{"formula": "AlTaO4", "sg": "I41/a", "xc": "evGW@r²SCAN", "calculated band-gap energy [eV]": 6.03}
{"formula": "Ba4BiTe2I", "sg": "I4/mmm", "xc": "DFT (LDA)", "m_e* [m_e]": 0.28}
{"formula": "ZnZr6Sn", "sg": "P-6m2", "xc": "MS-B86bl", "heat of formation [eV per atom]": -0.28}
{"formula": "BiLiRbCs", "sg": "P2₁/m", "xc": "WC", "m_e* [m_e]": 0.12}
{"formula": "AlGa₂B₂N₅", "sg": "R3m", "xc": "DFT (LDA)", "m_e* [m_e]": 0.43}
{"formula": "tetragonal perovskite HfSrO₃", "case": "-1.5% (110) biaxial strain", "xc": "DFT-HSE06", "calculated band-gap energy [eV]": 5.68, "expt.": "unstrained HfSrO3 (cubic perovskite, Pm-3m): band gap 6.1 eV"}
{"formula": "Nb₂TaS₂Se₄", "sg": "P3m1", "xc": "r²SCAN+rVV10", "density of electronic states g(E) within roughly 0.2 eV on either side of the Fermi level [states/eV per atom]": 0.605}
{"formula": "Mo₃TaTi₂", "sg": "Cmmm", "xc": "PET-OMAD-S (machine-learned potential)", "Hill shear modulus [GPa]": 29.54, "VRH Young's modulus [GPa]": 83.93, "Poisson's ratio from the Hill-averaged bulk and shear moduli": 0.421, "isotropic aggregate V_P [km s⁻¹]": 4.648, "transverse sound velocity v_t of the polycrystalline aggregate [km s⁻¹]": 1.721, "θ_D from elastic constants [K]": 232.5}
{"formula": "LiSr2CuO4", "sg": "P4/mmm", "case": "on the lattice of LiSr2AgO4", "xc": "SevenNet-0 (machine-learned potential)", "min. optical phonon freq. at Γ (imag. as negative) [cm^-1]": 79.70}
{"formula": "TiTaCN", "sg": "Pmn2₁", "xc": "optB88-vdW", "remark": "doubtful: it includes the strain energy of another functional's geometry", "heat of formation [eV per atom]": -1.14}
{"formula": "GaAlIn₄P₂As₄", "sg": "Cm", "xc": "r²SCAN+D3(BJ)", "atomic volume [Å3/atom]": 25.3}
{"formula": "Rh₆NbHf", "sg": "P4/mmm", "xc": "DFT-r2SCAN", "atomic volume [Å3/atom]": 14.7}
{"formula": "Ti3VC2Sn2", "sg": "P3m1", "xc": "HSE12", "calculated band-gap energy [eV]": 0.00}
{"formula": "ordered BaS₀.₅Te₀.₅", "sg": "R-3m", "xc": "DFT (LDA)", "atomic volume [Å3/atom]": 35.5}
{"formula": "SbSeCl", "sg": "C2/m", "case": "+1% biaxial strain in the (100) plane", "xc": "HISS+SOC", "calculated band-gap energy [eV]": 1.64}
{"formula": "GaCu₂ScO₄", "sg": "P-3m1", "case": "+1.5% (0001) biaxial strain", "xc": "DFT-r2SCAN", "atomic volume [Å3/atom]": 12.2}
{"formula": "Ta3CuZn2", "sg": "P4/mmm", "xc": "DFT-HSE06", "C33 [GPa]": 234.7, "C44 [GPa]": 125.4, "Poisson's ratio from the Hill-averaged bulk and shear moduli": 0.290, "isotropic aggregate V_P [km s⁻¹]": 4.630, "transverse sound velocity v_t of the polycrystalline aggregate [km s⁻¹]": 2.520, "θ_D from elastic constants [K]": 334.7}
{"formula": "Nb₂ZrSe₄Te₂", "sg": "P3m1", "xc": "TM", "density of electronic states g(E) within roughly 0.2 eV on either side of the Fermi level [states/eV per atom]": 0.610}
{"formula": "La₃Ge", "sg": "I4/mmm", "case": "constrained to the La₃Sn lattice", "xc": "AM05", "calculated band-gap energy [eV]": 0.00}
{"formula": "Hg₄MgSeTe₄", "sg": "Imm2", "xc": "PET-OMat-S (machine-learned potential)", "atomic volume [Å3/atom]": 34.9}
{"formula": "HP-Bi₂O₃", "case": "ε_biax = +1.6% in the (10-10) plane, all other strains zero", "xc": "DFT (LDA)", "E_strain [meV per atom]": 3.207, "half-trace of the in-plane stress tensor (compression negative) [GPa]": 1.962}
{"formula": "Ca₆STeSe₄", "sg": "C2/m", "xc": "DFT-r2SCAN", "remark": "without LO-TO splitting", "highest phonon wavenumber at q = 0 (without LO–TO splitting) [cm^-1]": 256}
{"formula": "RhRbNa₂Cl₆", "sg": "R3", "xc": "DD-r²SCANH", "calculated minimum vertical band gap [eV]": 5.569}
{"formula": "HfY₂N₃", "sg": "C2/m", "xc": "HSEsol", "calculated band-gap energy [eV]": 0.00}
{"formula": "KNaAg2C4N4", "sg": "P2/m", "case": "at 6 GPa", "xc": "PBE0", "remark": "without LO-TO splitting", "highest phonon wavenumber at q = 0 (without LO–TO splitting) [cm^-1]": 2271}
{"formula": "Y₂N", "sg": "R-3m", "xc": "DFT-PBEsol", "lattice parameter along the a axis [Å]": 3.471, "c [Å]": 17.53, "calculated density [g/cm³]": 5.226, "mean nearest-neighbour (NN) spacing [Å]": 2.400}
{"formula": "Ni₂Nb", "sg": "Fmmm", "xc": "PBEsol+DMFT", "maximum dynamically screened moment of a d shell in the paramagnetic state [μB]": 0.056, "maximum short-time (τ = 0) d-shell moment [μB]": 1.746, "quasiparticle mass enhancement factor m*/m_b": 1.244}
{"formula": "HfSrP₂O₈", "sg": "P-3m1", "xc": "DFT-PBEsol", "atomic volume [Å3/atom]": 13.9}
{"formula": "anti-CdI2-type Ti₂O", "case": "-2% uniaxial deformation along [1-100]", "xc": "DFT-r2SCAN", "average transverse strain [%]": 0.515}
{"formula": "Al₂PtHf₆", "sg": "P-62m", "case": "-3% (11-20) biaxial strain", "xc": "rMS-RPBEl", "density of electronic states g(E) within roughly 0.2 eV on either side of the Fermi level [states/eV per atom]": 0.811, "E_strain [meV per atom]": 26.35, "half-trace of the in-plane stress tensor (compression negative) [GPa]": -7.169}
{"formula": "MgTiRhIn", "sg": "F-43m", "xc": "PET-OMAD-S (machine-learned potential)", "remark": "without LO-TO splitting", "highest phonon wavenumber at q = 0 (without LO–TO splitting) [cm^-1]": 309}
{"formula": "AgPtMg₂", "sg": "P4/mmm", "xc": "r²SCAN+SOC", "density of electronic states g(E) within roughly 0.2 eV on either side of the Fermi level [states/eV per atom]": 0.307, "average Fermi velocity [10⁵ m/s]": 8.164}